Simulation summary

formula & space group & system & method & remark & specific surface energy [J m⁻²] \\
\hline
RuPtO4 & P21/c & (010) surface, 6.7 Å film & HSE06 & doubtful: it includes the strain energy of another functional's geometry & 2.08 \\